First-principles data

At the r2SCAN level, the (100) surface of Mn4RuAl5 [P4/m] shows an E$_{surf}$ of 1.83 J/m².
At the r2SCAN level, a (112) slab of ScNiIrSi$_{3}$ [I4/mmm] (no spin) shows an E$_{surf}$ of 1.85 J/m².
At the r2SCAN level, the (201) surface of LaPd4Sb2 [P42/mnm] shows an E$_{surf}$ of 1.02 J/m².
At the r2SCAN+rVV10 level, a (21$\bar{3}$1) slab of Ta$_{8}$Ir [R$\bar{3}$] shows an E$_{surf}$ of 3.25 J/m².
At the r2SCAN level, the (01-11) surface of Cu2Al3 [P-3m1] shows an E$_{surf}$ of 1.17 J/m².
According to r2SCAN+rVV10, the (311) surface of SbNS2F6 [C2/m] has an E$_{surf}$ of 0.22 J/m².
According to r2SCAN+rVV10, a (201) slab of RbIn$_{2}$As$_{2}$ [C2/m] has an E$_{surf}$ of 0.34 J/m².
According to r2SCAN, a (31$\bar{1}$) slab of Zr$_{2}$CuSi$_{2}$ [C2/m] has an E$_{surf}$ of 1.93 J/m².
At the r2SCAN level, a (110) slab of Li$_{2}$GeS$_{3}$ [Cmc2$_{1}$] shows an E$_{surf}$ of 0.42 J/m².
At the r2SCAN level, the (101) surface of CuBe2GaS4 [I-4] shows an E$_{surf}$ of 0.92 J/m².
According to r2SCAN, a (010) slab of olivine LiScGeO$_{4}$ has an E$_{surf}$ of 1.06 J/m².
At the r2SCAN level, a (121) slab of Nb$_{2}$C [Pbcn] shows an E$_{surf}$ of 2.82 J/m².
At the r2SCAN level, the (110) surface of Sc2MgGe2 [P4/mbm] shows an E$_{surf}$ of 1.45 J/m².
At the r2SCAN level, the (107) surface of TaAs [I41md] shows an E$_{surf}$ of 2.15 J/m².
In experiments on NbC (Fm-3m), the mean surface energy is 2.35 J/m². At the r2SCAN level, the (100) surface of rock-salt NbC [Fm-3m] shows an E$_{surf}$ of 1.54 J/m².
At the r2SCAN level, the (011) surface of IrGeAs [Pmn21] shows an E$_{surf}$ of 1.55 J/m².
At the r2SCAN level, a (120) slab of HgZn$_{3}$O$_{4}$ [Pmn2$_{1}$] shows an E$_{surf}$ of 0.87 J/m².
According to r2SCAN, a (110) slab of C11b TaNi$_{2}$ (no spin) has an E$_{surf}$ of 2.32 J/m².
According to r2SCAN, a (310) slab of ZrTi$_{3}$N [Pm$\bar{3}$m] has an E$_{surf}$ of 2.00 J/m².
At the r2SCAN level, a (110) slab of Tm$_{6}$Cu$_{16}$Al$_{7}$ [Fm$\bar{3}$m] shows an E$_{surf}$ of 1.56 J/m².
According to r2SCAN, a (310) slab of CaP$_{2}$ [I4$_{1}$22] (remark: perhaps lowered by a distortion) has an E$_{surf}$ of 0.54 J/m².
At the PBEsol level, the (20-21) surface of BaIn2Ge2 [P-3m1] shows an E$_{surf}$ of 0.57 J/m².
At the r2SCAN level, a (112) slab of Ni$_{6}$SiAs [Cmcm] (no spin) shows an E$_{surf}$ of 1.91 J/m².
According to r2SCAN, a (001) slab of BiPd$_{2}$O$_{4}$ [P$\bar{1}$] has an E$_{surf}$ of 1.10 J/m².
According to r2SCAN, a (001) slab of Ti$_{5}$Nb$_{3}$ [P4/mmm] has an E$_{surf}$ of 1.61 J/m².
According to r2SCAN, a (11$\bar{2}$1) slab of CaP [P$\bar{6}$2m] (remark: may be polar) has an E$_{surf}$ of 0.97 J/m².
At the r2SCAN level, a (120) slab of orthorhombic Cu$_{3}$AsS$_{4}$ shows an E$_{surf}$ of 0.28 J/m².
According to r2SCAN, a (311) slab of Ni$_{2}$Zn$_{3}$Ge [Fd$\bar{3}$m] (no spin) has an E$_{surf}$ of 1.35 J/m².
According to r2SCAN+rVV10, a (211) slab of MgHgSn$_{2}$As$_{4}$ [I$\bar{4}$] has an E$_{surf}$ of 0.67 J/m².
According to r2SCAN, a (011) slab of Sc$_{6}$CAs$_{2}$ [P2$_{1}$/c] has an E$_{surf}$ of 1.18 J/m².
According to r2SCAN, a (131) slab of Tm$_{2}$CdPb$_{3}$ [Cmmm] has an E$_{surf}$ of 0.66 J/m².
At the r2SCAN+U level, a (10$\bar{2}$) slab of Ca$_{2}$NiTeO$_{6}$ [P2$_{1}$/c] shows an E$_{surf}$ of 1.30 J/m².